2H-MoTe₂:O (P63/mmc, 6.25% Te-site substitution, [O] = 1.6×10²¹ cm⁻³), bulk layered crystal, periodic array of neutral dopants, at the undoped r2SCAN+rVV10 lattice, no spin-orbit coupling | HSE06 on r2SCAN+rVV10 geometries (remark: not checked against measurements) | calculated mean energy of the in-gap impurity band above the valence band maximum 0.92 eV | calculated in-gap impurity band minimum (energy above the VBM) 0.50 eV | calculated upper edge of the dopant-induced band in the gap with respect to the valence-band maximum 1.05 eV | occupancy of the in-gap impurity band 0.0 % | proportion of the impurity-induced gap states residing on oxygen 0.0 % | contribution from the neighbours of O to the impurity band in the band gap 78 %
monoclinic β polymorph of Ga₂O₃ (C2/m) with Ga-site As doping (site fraction 4.17%, dopant density 1.6×10²¹/cm³), periodic array of neutral dopants, site beside 6 O, at the undoped r2SCAN lattice, site symmetry m, no spin-orbit coupling | TASK on r2SCAN geometries (remark: not checked against measurements; another form is close in energy, and other methods may prefer it) | calculated mean energy of the in-gap impurity band above the valence band maximum 1.95 eV | calculated in-gap impurity band minimum (energy above the VBM) 1.72 eV | calculated upper edge of the dopant-induced band in the gap with respect to the valence-band maximum 2.04 eV | occupancy of the in-gap impurity band 100 % | proportion of the impurity-induced gap states residing on arsenic 29 % | contribution from the neighbours of As to the impurity band in the band gap 59 %
Fd-3m germanium host with selenium impurities at 3.12% occupancy of the Ge site (1.4×10²¹ cm⁻³), periodic array of neutral dopants, at the undoped r2SCAN lattice, no spin-orbit coupling, conduction band edge taken at L | HSE06 on r2SCAN geometries (remark: not checked against measurements; its carriers are neither clearly free nor bound) | calculated mean energy of the in-gap impurity band above the valence band maximum 0.79 eV | calculated in-gap impurity band minimum (energy above the VBM) 0.07 eV | calculated upper edge of the dopant-induced band in the gap with respect to the valence-band maximum 1.07 eV | occupancy of the in-gap impurity band 100 % | proportion of the impurity-induced gap states residing on selenium 10 % | contribution from the neighbours of Se to the impurity band in the band gap 38 %